CuTl3Sb2Te2 (P-4m2) by SOGGA -> energy of formation 0.1 eV per atom
BaTiNiAs2 (I-4m2) by r2SCAN -> energy of formation -1.1 eV per atom
In2B2AsSb3 (Pmm2) by r2SCAN -> energy of formation 0.3 eV per atom
HfTi2Si6 (C222) by PET-OMat-S (machine-learned potential) -> energy of formation -0.5 eV per atom
Al5P2AsBi2 (C2) by optPBE-vdW -> energy of formation -0.3 eV per atom
InAl2P2Bi (Cm) by MS-B86bl -> energy of formation -0.3 eV per atom
YNiAgZn (R3m) by MS2 (remark: doubtful: it includes the strain energy of another functional's geometry) -> energy of formation -0.2 eV per atom
As5P3 (P3m1) by rVV10 -> energy of formation 0.1 eV per atom
WRh2Al (P4/mmm) by LDA -> energy of formation -0.6 eV per atom
Cd3HgSe3Te (P3m1) by r2SCAN -> energy of formation -0.6 eV per atom
CuPSe (Pmn21) by optB86b-vdW (remark: doubtful: it includes the strain energy of another functional's geometry) -> energy of formation 0.0 eV per atom
Ta2Ti3Ir (R-3m) by SevenNet-0 (machine-learned potential) -> energy of formation -0.3 eV per atom
GaZrCN (R3m) by MACE-MPA-0 (machine-learned potential) -> energy of formation -0.4 eV per atom
Cu2PdZn3 (P4/mmm) by rVV10 (remark: doubtful: it includes the strain energy of another functional's geometry) -> energy of formation -0.2 eV per atom
MgAgAs-type LuNiSb by LDA -> energy of formation -0.9 eV per atom
Na4Cd2S2TeSe (Cm) by r2SCAN -> energy of formation -1.1 eV per atom
TiNbCN (I-4m2) by r2SCAN -> energy of formation -1.2 eV per atom
Ca2ScAuO6 (Fm-3m) by LDA (remark: doubtful: it includes the strain energy of another functional's geometry) -> energy of formation -2.4 eV per atom
BaHfSb2 (R-3m) by PET-OMat-S (machine-learned potential) -> energy of formation -0.7 eV per atom
Ag2HgGeTe2Se2 (C2) by r2SCAN -> energy of formation -0.2 eV per atom
LiInSn2O6 (R3) by PBEsol -> energy of formation -1.7 eV per atom
RbClF (I4/mmm) by TPSS -> energy of formation -1.8 eV per atom
AlPSSe3 (P1) by PBEsol -> energy of formation -0.4 eV per atom
LaLuS2 (P4/mmm) by rev-vdW-DF2 -> energy of formation -2.1 eV per atom